Computed values

DFT-PBE predicts that Si substituting for Sb in Al4PAs2Sb (R3m) (1 in 4) (remark: doubtful: the moment doesn't fit the electron count, so bands are partly filled on this k-mesh) has a net spin moment of the cell of 0.556 μB and a largest spin moment on one atom of 0.125 μB. DFT-PBE gives aluminum replacing indium (Al_In) in Fe2Co4InSb (R-3m) (substitution level 1/4) a net spin moment of the cell of 45.12 μB and a largest spin moment on one atom of 2.950 μB. DFT-PBEsol predicts that a neutral C vacancy (site 5 of 5) in 15R-SiC (R3m) (70-atom cell) has a net spin moment of the cell of 2 μB and a largest spin moment on one atom of 0.092 μB. DFT-HSE06 gives carbon replacing nitrogen (C_N) (next to 3 Al and 1 Ga) in ordered Ga1.5Al0.5NP (P3m1) (substitution level 1/8) (remark: doubtful) a net spin moment of the cell of 0.500 μB and a largest spin moment on one atom of 0.063 μB.